DFT results

| compound | space group | case | method | remark | result | experiment |
|---|---|---|---|---|---|---|
| Nb2NiSi2 | No. 127 | - | DFT-r2SCAN | - | volumetric mass density 6.975 g/cm³; average nearest-neighbor distance 2.426 angstrom; a 6.183 angstrom; lattice constant c 3.745 angstrom; ⟨d⟩ from the Nb site to its 15 NNs 2.902 angstrom | - |
| ZrAgPdAl | No. 216 | - | r2SCAN+SOC | - | theoretical Eg 0.00 eV | - |
| wurtzite BP | No. 186 | +0.75% (11-20) biaxial strain | PET-OMAD-S (machine-learned potential) | - | wavenumber of the lowest-lying optical phonon at the Brillouin zone centre (negative if imaginary) 192.2 cm⁻¹ | - |
| LiCuHfBr6 | R3 | - | OFR2 | doubtful: the cell isn't fully relaxed | electron effective mass m* 1.56 m₀ | - |
| Mo3S3Se2Te | No. 8 | +0.75% (001) biaxial strain | DFT (LDA) | - | theoretical Eg 0.76 eV | - |
| ordered Ba0.75Sr0.25 | No. 65 | - | HISS | - | theoretical Eg 0.00 eV | - |
| scheelite-type YVO4 | No. 88 | - | HSEsol | - | theoretical lowest direct bandgap 4.538 eV | YVO4 (I41/amd): band gap = 3.8 eV |
| In4GaAl3Sb8 | P-4m2 | - | PET-OMat-S (machine-learned potential) | without LO-TO splitting | maximum zone-center phonon frequency (no LO-TO splitting) 304 cm⁻¹ | - |